DFT results

reaction of H2O2 with AlCl2(PH2)(H2O) in water to give H2O and AlCl2(OPH2)(H2O), solutes in molecular (undissociated) form, 1 M in pure water, implicit solvation only by LC-ωPBE-D3(BJ)/SMD//B3LYP-D4 (remark: checked against only a few measurements) => G(products) − G(reactants) at 25 °C -400.5 kJ mol⁻¹
reaction of H3PO4 with Hf(OH)3(NHHfF3) in water to give P(O)(OH)2(OHfF3) and Hf(OH)3(NH2), solutes in molecular (undissociated) form, 1 M in pure water, implicit solvation only by ωB97M-V/C-PCM//B3LYP-D4 (remark: checked against only a few measurements) => G(products) − G(reactants) at 25 °C -53.9 kJ mol⁻¹
the aqueous reaction HF + Sn(OH)(CH3)2(OSn(OH)2(CH3)) → SnF(OH)(CH3)2 + Sn(OH)3(CH3), undissociated molecules at 1 mol/L in pure water, no explicit solvent by ωB97M-V/C-PCM//B3LYP-D4 (remark: checked against only a few measurements) => G(products) − G(reactants) at 25 °C -45.0 kJ mol⁻¹
conversion of [SiH$_{2}$(OH)(BH$_{3}$)]⁻ and S(O)$_{2}$(OH)(OOH) to [SiH$_{2}$(OH)(OBH$_{3}$)]⁻ and H$_{2}$SO$_{4}$ in water, in pure water, 1 M undissociated molecules, continuum solvation only by ωB97M-V/C-PCM//B3LYP-D4 (remark: checked against only a few measurements) => G(products) − G(reactants) at 25 °C -496.9 kJ mol⁻¹